NaNbN2 (space group R-3m, no. 166)
functional: GW (G0W0@r2SCAN)
computed band gap: 1.81 eV

Mg4CuGa (space group C2/c, no. 15)
functional: DFT-r2SCAN
interband ε2 (3 eV): 7.2
interband ε2 (5 eV): 1.8

Na2SrPuF8 (space group I-4m2, no. 119)
functional: r2SCAN+U
sizes of spin moments (with spin-orbit coupling, Pu): 3.44 μB
net spin moment (with spin-orbit coupling): 3.85 μB per formula unit

Cu3Mg3(AsO4)4 (space group P21/c, no. 14)
functional: DFT-r2SCAN
electron effective mass: 7.40 electron masses